First-principles data

InB3N2As2 [P3m1, No. 156] was studied in rev-vdW-DF2, where its density of states within about 0.2 eV of the Fermi level equals 0.149 states/eV per atom.
Within DFT-LDA, Mn4GaAlB4 [C2/m] (+1% biaxial strain in the (010) plane) is found to have a density of states within about 0.2 eV of the Fermi level of 0.699 states/eV per atom, a spin polarisation near the Fermi level of 15.24 % and a largest spin moment on one atom of 0.321 μB.